compound; system; theory; remark; result
amorphous In2O3; "O atom (bonded to 3 In; to 4 In without the defect; 2.57 Å from the defect) at two interstitial H from a split H2 (charge 0; as one H on metal and a hydroxyl; the metals nearest to either H are In at 1.9 Å, In at 2.1 Å, In at 2.6 Å, In at 2.6 Å and In at 3.1 Å)"; HSE06 on r²SCAN geometries; "such values missed their lab check; a learned potential made the glass; includes a lasting rearrangement of the glass"; ¹⁷O QCC (C_Q) 3.61 MHz
amorphous In-Ga-Zn oxide (In:Ga:Zn = 4:2:3); "O atom (bonded to 4 In; 3.80 Å from the defect) at an O vacancy with one H 3.5 Å away (charge -1; as H on metal; the missing O was bonded to 3 In and 1 Zn; the metals nearest to the vacant site are In at 1.9 Å, In at 2.2 Å, In at 2.2 Å, In at 2.4 Å and Zn at 2.9 Å)"; HSE06 on r²SCAN geometries; "such values missed their lab check; a learned potential made the glass; it may ionize in a larger cell; metals trap two of the electrons, and in HSE06 such forms are almost never as stable as charge +1"; ¹⁷O QCC (C_Q) 1.83 MHz
amorphous indium gallium zinc oxide with an atomic ratio of In:Ga:Zn = 1:3:6; "O atom (bonded to 2 Ga and 1 Zn; 2.64 Å from the defect) at an O vacancy with one H 3.7 Å away (charge -1; as H on metal; the missing O was bonded to 1 Ga and 3 Zn; the metals nearest to the vacant site are Ga at 1.3 Å, Ga at 1.7 Å, Zn at 2.3 Å, Zn at 3.3 Å and Zn at 3.4 Å)"; HSE06 on r²SCAN geometries; "such values missed their lab check; a learned potential made the glass; metals trap two of the electrons, and in HSE06 such forms are almost never as stable as charge +1"; ¹⁷O QCC (C_Q) 5.98 MHz
amorphous indium-zinc oxide (5:1 In:Zn); "O atom (bonded to 3 In and 1 Zn; 2.75 Å from the defect) at an O vacancy with one H 2.8 Å away (charge -1; as H on metal; the missing O was bonded to 3 In; the metals nearest to the vacant site are In at 1.5 Å, In at 1.9 Å, In at 2.3 Å, In at 2.8 Å and In at 3.4 Å)"; HSE06 on r²SCAN geometries; "such values missed their lab check; a learned potential made the glass; metals trap two of the electrons, and in HSE06 such forms are almost never as stable as charge +1"; ¹⁷O QCC (C_Q) 2.62 MHz
amorphous gallium-zinc oxide (1:5 Ga:Zn); "O atom (bonded to 1 Ga and 3 Zn; 3.39 Å from the defect) at an O vacancy holding two H (charge +2; as one H on metal and a hydroxyl; the missing O was bonded to 4 Zn; nearest metals Zn at 1.9 Å, Zn at 1.9 Å, Zn at 2.3 Å, Zn at 2.9 Å and Zn at 3.1 Å)"; LAK on r²SCAN geometries; "such values missed their lab check; a learned potential made the glass"; ¹⁷O QCC (C_Q) -2.30 MHz
amorphous gallium-zinc oxide (5:1 Ga:Zn); "O atom (bonded to 3 Ga; 2.79 Å from the defect) at an O vacancy (charge +2; the missing O was bonded to 3 Ga; nearest metals Ga at 1.8 Å, Ga at 2.0 Å, Ga at 2.4 Å, Ga at 3.2 Å and Ga at 3.2 Å)"; LAK on r²SCAN geometries; "such values missed their lab check; a learned potential made the glass"; ¹⁷O QCC (C_Q) 6.10 MHz
amorphous Ga-Zn oxide (Ga:Zn = 2:1); "O atom (bonded to 2 Ga and 1 Zn; 2.34 Å from the defect) at interstitial H (charge -1; as a hydroxyl; nearest metals Ga at 2.4 Å, Ga at 2.6 Å, Ga at 2.9 Å, Zn at 3.0 Å and Ga at 3.1 Å)"; HSE06 on r²SCAN geometries; "such values missed their lab check; a learned potential made the glass; metals trap two of the electrons"; ¹⁷O QCC (C_Q) 5.12 MHz
amorphous In-Ga oxide (In:Ga = 1:5); "O atom (bonded to 1 In and 2 Ga; 3.19 Å from the defect) at an O vacancy holding one H (charge -1; as H on metal; the missing O was bonded to 3 Ga; nearest metals Ga at 1.6 Å, Ga at 1.8 Å, Ga at 2.5 Å, Ga at 3.4 Å and Ga at 3.6 Å)"; r²SCAN; "such values missed their lab check; a learned potential made the glass; metals trap two of the electrons, and in HSE06 such forms are almost never as stable as charge +1"; "¹⁷O QCC (C_Q) 7.60 MHz; EFG asymmetry parameter η 0.24"
amorphous indium-gallium oxide (1:1 In:Ga); "O atom (bonded to 2 In and 1 Ga; 3.77 Å from the defect) at interstitial H (charge -1; as H on metal; nearest metals Ga at 1.5 Å, Ga at 1.7 Å, Ga at 2.9 Å, In at 3.0 Å and In at 3.3 Å)"; r²SCAN; "such values missed their lab check; a learned potential made the glass; usually not the lowest form at this charge"; "¹⁷O QCC (C_Q) 6.55 MHz; EFG asymmetry parameter η 0.22"
amorphous In-Ga-Zn oxide (In:Ga:Zn = 3:2:1); O atom (bonded to 2 In and 1 Ga at 1.84 to 2.16 Å), defect-free, quenched sample 7; LAK on r²SCAN geometries; "such values missed their lab check; a learned potential made the glass"; ¹⁷O QCC (C_Q) 2.27 MHz
amorphous In-Ga oxide (In:Ga = 1:2); "O atom (bonded to 3 Ga; 2.98 Å from the defect) at interstitial H (charge +1; as a hydroxyl; nearest metals Ga at 2.5 Å, Ga at 2.6 Å, Ga at 2.8 Å, Ga at 2.9 Å and In at 3.1 Å)"; r²SCAN; "such values missed their lab check; a learned potential made the glass; includes a lasting rearrangement of the glass"; "¹⁷O QCC (C_Q) 5.11 MHz; EFG asymmetry parameter η 0.40"
amorphous indium gallium zinc oxide with an atomic ratio of In:Ga:Zn = 1:1:4; "O atom (bonded to 1 In and 2 Zn; to 1 In and 3 Zn without the defect; 2.88 Å from the defect) at an O vacancy holding one H (charge -1; as H on metal; the missing O was bonded to 1 In and 3 Zn; nearest metals Zn at 1.7 Å, Zn at 1.9 Å, Zn at 2.0 Å, In at 2.4 Å and Zn at 3.6 Å)"; r²SCAN; "such values missed their lab check; a learned potential made the glass; it may ionize in a larger cell; metals trap two of the electrons, and in HSE06 such forms are almost never as stable as charge +1; includes a lasting rearrangement of the glass; the sign means little, as η is near 1"; "¹⁷O QCC (C_Q) 5.32 MHz; EFG asymmetry parameter η 0.92"